crystal, case, method, remark, result
hydroxylated alpha-phase Al₂O₃ (0001) with 15.3 × 10¹⁴ bridging OH groups per cm², "N atom (in a molecule with no bond to the surface; bonded to 2 C and Si; accepting an H bond from O) of intact adsorbed SiMe3(NEt2), θ = 0.73 nm⁻²", r2SCAN ΔSCF on r2SCAN+rVV10 geometries, "its lab check passed, but had no case like this", "N 1s core-level binding energy (CLBE, from the surface's pre-adsorption vacuum level, aligned to one measured peak) 402.82 eV"
AlN(101̄0) with one NH₂ adsorbed at each top-layer Al site and one H at each top-layer N site, "surface N atom (bonded to 3 Al, and to Al of the adsorbate; 1.7 Å below the adsorbate-free surface's top heavy atom) beside the adsorbed product of the step N-AlEt2* + N2H4 → N-AlEt(NHNH2)* + C2H6 (earlier: AlEt3 monomer binds at N-H and loses Et as C2H6), θ = 1.08 nm⁻²", r2SCAN ΔSCF on r2SCAN+rVV10 geometries, "its lab check passed, but had no case like this; the product may have lower forms", "N 1s core-level binding energy (CLBE, from the surface's pre-adsorption vacuum level, aligned to one measured peak) 400.91 eV; binding energy offset of the nitrogen 1s photoemission peak from the substrate's own peak 0.05 eV; N 1s core-level shift excluding final-state screening, relative to the same line of the substrate -0.01 eV; final-state relaxation term in BE(N 1s) − BE(substrate N 1s) 0.06 eV"
bare (1̄11) surface of monoclinic HfO₂, "N atom (bonded to 2 C and Sn, and to Hf of the surface; one of 2 alike) of intact adsorbed Sn(NMe2)4, θ = 0.76 nm⁻²", PBEsol ΔSCF on r2SCAN+rVV10 geometries, "its lab check passed, but had no case like this", "N 1s core-level binding energy (CLBE, from the surface's pre-adsorption vacuum level, aligned to one measured peak) 403.34 eV"
bare (0001)-oriented β-Si₃N₄ surface, "surface N atom (bonded to H and 2 Si; 0.3 Å below the adsorbate-free surface's top heavy atom) beside reacted H2 (split into H (on N) and H (on Si)), θ = 0.67 nm⁻²", PBEsol ΔSCF on r2SCAN+rVV10 geometries, "its lab check passed, but had no case like this; the surface is metastable, as it has a lower form; other products may be lower", "N 1s core-level binding energy (CLBE, from the surface's pre-adsorption vacuum level, aligned to one measured peak) 404.32 eV; binding energy offset of the nitrogen 1s photoemission peak from the substrate's own peak 1.51 eV"
low-cristobalite SiO₂ (101) facet carrying trimethylsilyloxy groups at 2.4/nm² and OH at 2.4/nm², "N atom (in a molecule with no bond to the surface; bonded to 2 N; accepting an H bond from O) of intact adsorbed benzotriazole, θ = 0.61 nm⁻²", PBEsol ΔSCF on r2SCAN+rVV10 geometries, "its lab check passed, but had no case like this; one of several forms of this termination", "N 1s core-level binding energy (CLBE, from the surface's pre-adsorption vacuum level, aligned to one measured peak) 405.61 eV"
hydroxylated (1̄11) face of monoclinic-phase ZrO₂ bearing 4.5 bridging OH groups per square nanometer, "N atom (in C7H12NZr; bonded to 2 C and Zr, and to Zr of the surface) of the adsorbed product of the step O-Zr(C5H5)(NMe2)2* → O-ZrH(C5H5)(NMe2)* + MeN=CH2 (earlier: ZrCp(NMe2)3 binds at O-H and loses NMe2 as HNMe2), θ = 0.75 nm⁻²", r2SCAN ΔSCF on r2SCAN+rVV10 geometries, "its lab check passed, but had no case like this; the product may have lower forms", "N 1s core-level binding energy (CLBE, from the surface's pre-adsorption vacuum level, aligned to one measured peak) 402.57 eV"
unpassivated germanium (100) in the p(2×2) tilted-dimer structure, "N atom (bonded to 2 C and Zr, and to Ge of the surface; one of 2 alike) of intact adsorbed Zr(NMe2)4, θ = 0.78 nm⁻²", PBEsol ΔSCF on r2SCAN+rVV10 geometries, "its lab check passed, but had no case like this", "N 1s core-level binding energy (CLBE, from the surface's pre-adsorption vacuum level, aligned to one measured peak) 403.76 eV"
bare GaN(10-10), "surface N atom (bonded to H and 3 Ga; level with the adsorbate-free surface's top heavy atom) beside reacted hexafluoroacetylacetone (enol) (split into C5HF6O2 (on Ga and N) and H (on N)), coverage 1.01 per nm²", r2SCAN ΔSCF on r2SCAN+rVV10 geometries, "its lab check passed, but had no case like this; other products may be lower", "N 1s core-level binding energy (CLBE, from the surface's pre-adsorption vacuum level, aligned to one measured peak) 403.05 eV; binding energy offset of the nitrogen 1s photoemission peak from the substrate's own peak 1.26 eV; N 1s core-level shift excluding final-state screening, relative to the same line of the substrate 0.63 eV; final-state relaxation term in BE(N 1s) − BE(substrate N 1s) 0.63 eV"